Computed values

MoPt4Ni3 (space group I4/mmm), at 6 GPa; PBEsol; density of states within about 0.2 eV of the Fermi level 1.312 states/eV per atom
ZnPd2Mg3 (space group #65), on the lattice of Mg3Au2Zn; TM; density of states within about 0.2 eV of the Fermi level 0.331 states/eV per atom
In2YRbBr6 (space group #146), +1.6% biaxial strain in the (10-10) plane; HSE06; volume 41.4 Å³/atom
IrKS2 (space group #164); r2SCAN; calculated smallest direct gap 1.695 eV
Bi4Mg4CaBa (space group #65); LAK; calculated band gap 0.00 eV
VNiO4 (space group #13), at 4.5 GPa; r2SCAN; density of states within about 0.4 eV of the Fermi level 0.287 states/eV per atom; spin polarisation near the Fermi level 83.65 %; largest spin moment on one atom 0.891 μB
AlGa2PAs2 (space group #156), at 3 GPa; r2SCAN; volume 21.2 Å³/atom
Ba2IrO4 (space group I4/mmm), on the lattice of Sr2IrO4; SevenNet-l3i5 (machine-learned potential); shear modulus (Hill average) 52.53 GPa; Young's modulus (Hill average) 144.1 GPa; elastic constant C11 304.9 GPa; elastic constant C12 109.8 GPa; elastic constant C13 124.9 GPa; elastic constant C33 362.2 GPa
ZnCu2Si2 (space group #12), +1% biaxial strain in the (001) plane; PBEsol (remark: doubtful); energy relative to the unstrained cell 0.794 meV/atom
Mn3CuAl4 (space group Pmmm), -1.2% biaxial strain in the (001) plane; SevenNet-l3i5 (machine-learned potential); energy relative to the unstrained cell 3.222 meV/atom; mean in-plane stress, positive in tension -3.498 GPa
NiBa2F6 (space group #139); PBEsol; largest spin moment on one atom 1.640 μB [experiment: ordered moment 1.9 μB (tetragonal, for Ni, 4.2 K)]
Pb2SeTe (space group #31); rev-vdW-DF2 (remark: doubtful); hole mass (harmonic mean over directions) 0.140 m_e